1. OH-terminated α-cristobalite SiO<sub>2</sub>(101) with 4.9 single Si-OH groups per nm², band of the bend of CH bonded to two C and Hf (mixed with the C-C stretch of CH bonded to two C and Hf; the 4th highest in wavenumber of 6 such; 4 modes per cell) at the reacting site after the step O-H* + HfCp2Cl2 → O-Hf(C5H5)2Cl* + HCl, cell area 1.6 nm²: r2SCAN+rVV10 (remark: the product may have lower forms) weight of the assigned motion in the band 58 %
2. AlN(10-10) passivated with one OH group on every outermost Al and one H atom on every outermost N, band of the bend of OH bonded to Al (mixed with the Al-O stretch of OH bonded to Al; the higher in wavenumber of 2 such; one mode per cell) at the reacting site after the step O-H* + MoO2Cl2 → O-MoO2Cl* + HCl, cell area 0.9 nm²: r2SCAN+rVV10 (remark: the product may have lower forms) weight of the assigned motion in the band 43 %
3. Ru(0001) with no preadsorbed species, band of the rock of CH3 bonded to N (mixed with the antisymmetric N-C stretch of CH3 bonded to N; the 3rd highest in wavenumber of 3 such; 2 modes per cell) at the reacting site before the step NMe2* → MeN=CH2* + H* (earlier: NMe2 is adsorbed alone), cell area 1.0 nm²: r2SCAN+rVV10 weight of the assigned motion in the band 69 %
4. aminated monoclinic HfO2(001), with 3.8 bridging NH2 and 3.8 bridging OH per nm², band of the rock of CH3 bonded to Si (the highest in wavenumber of 3 such; 3 modes per cell) at the reacting site after the step N-H* + SiMe3(NMe2) → N-SiMe3* + HNMe2, 1.1 nm² cell: r2SCAN+rVV10 (remark: the product may have lower forms) weight of the assigned motion in the band 56 %